{"formula": "tetragonal MgAs4(103) covered by rhombohedral LiTaO3(11-20)", "xc": "r2SCAN+rVV10 with HSE06 band edges", "valence-band offset (LiTaO3 minus MgAs4) [eV]": -3.84, "conduction-band offset (LiTaO3 minus MgAs4) [eV]": 0.01}
{"formula": "P-421m AgYTe2(100) on Pna21 MgGeN2(100)", "xc": "r2SCAN+rVV10 with HSE06 band edges", "valence-band offset (AgYTe2 minus MgGeN2) [eV]": 1.53, "conduction-band offset (AgYTe2 minus MgGeN2) [eV]": -1.20}
{"formula": "cubic In2O3(100) covered by ε-ZnO2H2(101)", "xc": "r2SCAN+rVV10 with HSE06 band edges", "valence-band offset (ZnO2H2 minus In2O3) [eV]": -0.96, "conduction-band offset (ZnO2H2 minus In2O3) [eV]": 1.36}
{"formula": "F-43m CdS(110) on P-4m2 InGaP2(112) [zincblende (110)], fit 2", "xc": "r2SCAN+rVV10 with HSE06 band edges", "remark": "not checked against measurements", "valence-band offset (CdS minus InGaP2) [eV]": -1.00, "conduction-band offset (CdS minus InGaP2) [eV]": -0.67}
{"formula": "tetragonal AlInP2(112) [zincblende (110)] covered by tetragonal CuInSe2(110), lattice match 2", "xc": "r2SCAN+rVV10 with dielectric-dependent hybrid r2SCAN band edges", "remark": "not checked against measurements", "valence-band offset (CuInSe2 minus AlInP2) [eV]": 0.44, "conduction-band offset (CuInSe2 minus AlInP2) [eV]": -1.15}
{"formula": "tetragonal AgGaSe2(110) covered by tetragonal AgAlSe2(110), lattice match 2", "xc": "HSE06", "remark": "not checked against measurements", "valence-band offset (AgAlSe2 minus AgGaSe2) [eV]": -0.27, "conduction-band offset (AgAlSe2 minus AgGaSe2) [eV]": 0.64}
{"formula": "tetragonal Ga2AsP(100) [zincblende (110)] covered by tetragonal ZnGeAs2(110)", "xc": "r2SCAN+rVV10 with dielectric-dependent hybrid r2SCAN band edges", "remark": "not checked against measurements", "valence-band offset (ZnGeAs2 minus Ga2AsP) [eV]": 0.31, "conduction-band offset (ZnGeAs2 minus Ga2AsP) [eV]": -0.56}
{"formula": "tetragonal InGaSb2(100) [zincblende (110)] covered by orthorhombic ZrGeTe4(010)", "xc": "r2SCAN+rVV10 with HSE06 band edges", "valence-band offset (ZrGeTe4 minus InGaSb2) [eV]": 0.02, "conduction-band offset (ZrGeTe4 minus InGaSb2) [eV]": 0.55}
{"formula": "SiO2(110) [I-42d] covered by scheelite-type SrZnF4(112)", "xc": "r2SCAN+rVV10 with HSE06 band edges", "valence-band offset (SrZnF4 minus SiO2) [eV]": 0.23, "conduction-band offset (SrZnF4 minus SiO2) [eV]": 0.06}
{"formula": "Pbcn CaNb2O6(010) on P-43m Cu3VS4(110)", "xc": "r2SCAN+rVV10 with HSE06 band edges", "valence-band offset (CaNb2O6 minus Cu3VS4) [eV]": -3.26, "conduction-band offset (CaNb2O6 minus Cu3VS4) [eV]": 0.02}
{"formula": "orthorhombic Sb2Se3(100) covered by trigonal Li2CeP2(10-11)", "xc": "r2SCAN+rVV10 with HSE06 band edges", "valence-band offset (Li2CeP2 minus Sb2Se3) [eV]": -0.06, "conduction-band offset (Li2CeP2 minus Sb2Se3) [eV]": 0.03}
{"formula": "orthorhombic GeS(100) covered by trigonal SrMg2As2(10-11)", "xc": "r2SCAN+rVV10 with HSE06 band edges", "valence-band offset (SrMg2As2 minus GeS) [eV]": 0.47, "conduction-band offset (SrMg2As2 minus GeS) [eV]": 0.64}
{"formula": "Pnma YF3(101) on C2/c GdNbO4(010)", "xc": "r2SCAN+rVV10 with HSE06 band edges", "remark": "4f levels left out", "valence-band offset (YF3 minus GdNbO4) [eV]": -2.68, "conduction-band offset (YF3 minus GdNbO4) [eV]": 2.44}
{"formula": "rhombohedral CaPdF6(01-12) covered by palmierite-type Sr3V2O8(0001)", "xc": "r2SCAN+rVV10 with HSE06 band edges", "valence-band offset (Sr3V2O8 minus CaPdF6) [eV]": 2.25, "conduction-band offset (Sr3V2O8 minus CaPdF6) [eV]": 3.04}
{"formula": "I4/mmm Bi2O2Se(103) on I4/mmm Cs2HgO2(101)", "xc": "r2SCAN+rVV10 with HSE06 band edges", "valence-band offset (Bi2O2Se minus Cs2HgO2) [eV]": 1.61}
{"formula": "P63/mmc MoSe2(0001) on P63/mmc WS2(0001)", "xc": "r2SCAN+rVV10 with HSE06 band edges", "valence-band offset (MoSe2 minus WS2) [eV]": 0.26, "conduction-band offset (MoSe2 minus WS2) [eV]": 0.16}
{"formula": "InSe(0001) [P63/mmc] covered by rhombohedral NaHF2(01-12)", "xc": "r2SCAN+rVV10 with HSE06 band edges", "valence-band offset (NaHF2 minus InSe) [eV]": -4.21, "conduction-band offset (NaHF2 minus InSe) [eV]": 4.08}
{"formula": "orthorhombic SiS2(010) covered by cubic PbS(100)", "xc": "r2SCAN+rVV10 with HSE06 band edges", "valence-band offset (PbS minus SiS2) [eV]": 2.61}
{"formula": "Pm-3m LaAlO3(110) on P-4m2 CdZnTe2(100) [zincblende (110)]", "xc": "r2SCAN+rVV10 with HSE06 band edges", "valence-band offset (LaAlO3 minus CdZnTe2) [eV]": -3.00, "conduction-band offset (LaAlO3 minus CdZnTe2) [eV]": 0.34}
{"formula": "rhombohedral RbLaS2(0001) covered by trigonal HfSe2(0001)", "xc": "r2SCAN+rVV10 with HSE06 band edges", "valence-band offset (HfSe2 minus RbLaS2) [eV]": -0.37, "conduction-band offset (HfSe2 minus RbLaS2) [eV]": -2.80}
{"formula": "cubic CdS(100) covered by tetragonal ZnSnP2(100), lattice match 2", "xc": "r2SCAN+rVV10 with HSE06 band edges", "remark": "not checked against measurements", "valence-band offset (ZnSnP2 minus CdS) [eV]": 0.71, "conduction-band offset (ZnSnP2 minus CdS) [eV]": 0.31}
{"formula": "foordite SnNb2O6(100) covered by rhombohedral MoS2(0001)", "xc": "r2SCAN+rVV10 with HSE06 band edges", "valence-band offset (MoS2 minus SnNb2O6) [eV]": -0.05, "conduction-band offset (MoS2 minus SnNb2O6) [eV]": -1.12}
{"formula": "Cc Cu2SiSe3(010) on P-3m1 HfSe2(0001)", "xc": "r2SCAN+rVV10 with HSE06 band edges", "valence-band offset (Cu2SiSe3 minus HfSe2) [eV]": 0.19, "conduction-band offset (Cu2SiSe3 minus HfSe2) [eV]": 0.60}
{"formula": "tetragonal CdZnTe2(112) [zincblende (110)] covered by cubic InSb(110), lattice match 2", "xc": "HSE06", "remark": "not checked against measurements", "valence-band offset (InSb minus CdZnTe2) [eV]": 0.71, "conduction-band offset (InSb minus CdZnTe2) [eV]": -0.73}
{"formula": "F-43m CdSe(110) on P-4m2 AlInAs2(100) [zincblende (110)]", "xc": "r2SCAN+rVV10", "remark": "not checked against measurements", "valence-band offset (CdSe minus AlInAs2) [eV]": -0.74, "conduction-band offset (CdSe minus AlInAs2) [eV]": -0.95}
{"formula": "P63/mmc K3P(0001) on Pnma SrIn2O4(100)", "xc": "r2SCAN+rVV10 with HSE06 band edges", "valence-band offset (K3P minus SrIn2O4) [eV]": 2.14, "conduction-band offset (K3P minus SrIn2O4) [eV]": -0.47}
{"formula": "cubic NbRuSb(110) covered by tetragonal MgF2(110)", "xc": "r2SCAN+rVV10 with HSE06 band edges", "valence-band offset (MgF2 minus NbRuSb) [eV]": -6.48, "conduction-band offset (MgF2 minus NbRuSb) [eV]": 2.15}
{"formula": "cubic SrTiO3(100) covered by B1 MgO(100)", "observed": "the interface of MgO with SrTiO3: valence band offset 0 eV (in size)", "xc": "r2SCAN+rVV10 with HSE06 band edges", "valence-band offset (MgO minus SrTiO3) [eV]": -0.34, "conduction-band offset (MgO minus SrTiO3) [eV]": 3.02}
{"formula": "rhombohedral NaScO2(10-14) covered by cubic InAs(110)", "xc": "r2SCAN+rVV10 with HSE06 band edges", "valence-band offset (InAs minus NaScO2) [eV]": 2.04, "conduction-band offset (InAs minus NaScO2) [eV]": -3.45}
{"formula": "ferroelectric orthorhombic HfO2(100) covered by rhombohedral Bi2Te2S(0001)", "xc": "r2SCAN+rVV10 with HSE06 band edges", "valence-band offset (Bi2Te2S minus HfO2) [eV]": 3.08}
{"formula": "tetragonal ZnSiAs2(100) covered by cubic Si(100), lattice match 2", "xc": "r2SCAN+rVV10 with dielectric-dependent hybrid r2SCAN band edges", "remark": "this method missed its lab check", "valence-band offset (Si minus ZnSiAs2) [eV]": -0.22, "conduction-band offset (Si minus ZnSiAs2) [eV]": -0.88}
{"formula": "TiO2(110) [P42/mnm] covered by rhombohedral YOF(0001)", "xc": "r2SCAN+rVV10 with HSE06 band edges", "valence-band offset (YOF minus TiO2) [eV]": -0.35, "conduction-band offset (YOF minus TiO2) [eV]": 2.94}